First-principles data

With HSE06, we obtain for TiIr2Ga (I4/mmm) (-1% uniaxial strain along [001]) a density of states within about 0.2 eV of the Fermi energy of 0.190 states/eV per atom, a mean magnitude of the group velocity on the Fermi surface of 9.083 10⁵ m/s, an energy relative to the unstrained structure of 1.300 meV atom⁻¹ and an applied uniaxial stress (σ > 0 for tension) of -2.885 GPa.
With optB88-vdW, we obtain for TaTi2Se6 (C2/m) (-3.6% biaxial strain in the (001) plane) a density of states within about 0.2 eV of the Fermi energy of 0.442 states/eV per atom.
With LDA, we obtain for trigonal Al2Ga2NSb3 (No. 156) a density of states within about 0.2 eV of the Fermi energy of 0.127 states/eV per atom.
With r2SCAN, we obtain for rhombohedral FeYO3 (No. 167) a density of states within about 0.2 eV of the Fermi energy of 0.134 states/eV per atom, a spin polarization P close to the Fermi level of -12.05 % and a maximum atom-resolved spin moment of 4.148 μB.
With HSE06, we obtain for purple plague (Al2Au) ((111) in-plane biaxial strain of +2%, no out-of-plane cell relaxation) a density of states within about 0.2 eV of the Fermi energy of 0.264 states/eV per atom and a mean magnitude of the group velocity on the Fermi surface of 12.62 10⁵ m/s.
With HSE06, we obtain for orthorhombic AlNi6Ti (No. 25) (lattice parameters set to TiCu6Al values) a density of states within about 0.2 eV of the Fermi energy of 0.339 states/eV per atom.
With r2SCAN+D3(BJ), we obtain for TaSeS (R-3m) a density of states within about 0.2 eV of the Fermi energy of 0.542 states/eV per atom.
Calculations on rhombohedral Pt4GeTe5 (No. 166) (+2.4% equibiaxial strain in (11-20)) with HSE06 yield a density of states within about 0.2 eV of the Fermi energy of 0.406 states/eV per atom.
With vdW-DF3-opt1, we obtain for tetragonal Al2CuAg2 (No. 139) a density of states within about 0.2 eV of the Fermi energy of 0.290 states/eV per atom.
With PBEsol+SOC, we obtain for hexagonal Pd5Mo (No. 189) a density of states within about 0.2 eV of the Fermi energy of 0.998 states/eV per atom.
Calculations on hexagonal PbAu (No. 194) with r2SCAN+SOC yield a density of states within about 0.2 eV of the Fermi energy of 0.342 states/eV per atom and a mean magnitude of the group velocity on the Fermi surface of 10.43 10⁵ m/s.
Calculations on Nb4Mo3Ru (Pmmm) (+1% biaxial strain in the (001) plane) with PBEsol yield a density of states within about 0.2 eV of the Fermi energy of 0.599 states/eV per atom, an energy relative to the unstrained structure of 3.560 meV atom⁻¹ and a mean in-plane normal stress in the tension-positive convention of 3.543 GPa.
With LDA, we obtain for rhombohedral BiIn2Cu (No. 160) a density of states within about 0.2 eV of the Fermi energy of 0.440 states/eV per atom and a mean magnitude of the group velocity on the Fermi surface of 9.054 10⁵ m/s.
With PBEsol, we obtain for orthorhombic Pb2U (No. 65) a density of states within about 0.2 eV of the Fermi energy of 2.212 states/eV per atom, a spin polarization P close to the Fermi level of 69.05 % and a maximum atom-resolved spin moment of 2.380 μB.
With PBEsol, we obtain for Cd3SeTe2 (Immm) a density of states within about 0.2 eV of the Fermi energy of 0.365 states/eV per atom.
With r2SCAN, we obtain for orthorhombic AlCo2Ti2 (No. 71) a density of states within about 0.2 eV of the Fermi energy of 0.594 states/eV per atom.
Calculations on hexagonal InIr2Y (No. 194) with LDA (remark: doubtful: the average over energy may be far from the value at the Fermi level itself, and can even change the other way) yield a density of states within about 0.2 eV of the Fermi energy of 1.030 states/eV per atom.
With rev-vdW-DF2, we obtain for trigonal ZnSiS (No. 156) a density of states within about 0.2 eV of the Fermi energy of 0.304 states/eV per atom, a mean magnitude of the group velocity on the Fermi surface of 8.607 10⁵ m/s, a Hill shear modulus of 23.87 GPa, a VRH-averaged elastic modulus E of 63.85 GPa, a second-order elastic constant C11 of 108.8 GPa and a second-order elastic constant C12 of 31.07 GPa.
With PBEsol, we obtain for tetragonal AlFe6Ta (No. 123) a density of states within about 0.2 eV of the Fermi energy of 0.811 states/eV per atom, a spin polarization P close to the Fermi level of -47.86 %, a maximum atom-resolved spin moment of 2.068 μB, a MAE per atom (> 0 for easy axis) of 0.050 meV atom⁻¹, a volumetric magnetocrystalline anisotropy K_mc (positive for easy axis, negative for easy plane) of 0.673 MJ/m³ and an orbital moment m_orb of the most strongly magnetic element of 0.073 μB.
With LDA, we obtain for monoclinic Sn6Ag2AuPd (No. 3) a density of states within about 0.2 eV of the Fermi energy of 0.398 states/eV per atom.
With HSE06, we obtain for In4Bi3Sb (I4mm) a density of states within about 0.2 eV of the Fermi energy of 0.197 states/eV per atom.
With PBEsol, we obtain for RhCuZn4 (C2/m) a density of states within about 0.2 eV of the Fermi energy of 0.337 states/eV per atom, a Hill shear modulus of 38.97 GPa, a VRH-averaged elastic modulus E of 107.1 GPa, a Poisson's ratio (Voigt–Reuss–Hill average) of 0.374, a longitudinal wave velocity of the polycrystalline aggregate of 4.618 km s⁻¹ and a v_t (polycrystal) of 2.071 km s⁻¹.
Calculations on cubic Ga2Mn6C (No. 225) with BLYP yield a density of states within about 0.2 eV of the Fermi energy of 0.699 states/eV per atom, a spin polarization P close to the Fermi level of 6.95 % and a maximum atom-resolved spin moment of 1.896 μB.
With PBEsol, we obtain for Fe4CoSb4 (I4/m) a density of states within about 0.2 eV of the Fermi energy of 1.110 states/eV per atom, a spin polarization P close to the Fermi level of -33.60 % and a maximum atom-resolved spin moment of 1.852 μB.